First-principles data

crystal & case & method & remark & mean Br-Al ICOHP for added bromine bonded to 1 Al [eV] & avg. Br-Al bond order from ICOBI, added Br on 1 Al \\
\hline
initially bare α-Al2O3(0001), after replacing 2.9 O per nm² by 2 Br each & 1.37 nm² cell & r²SCAN+rVV10 & a rebuilt layer, which a real surface needn't reach; from a provisional projection & -7.47 & 1.00 \\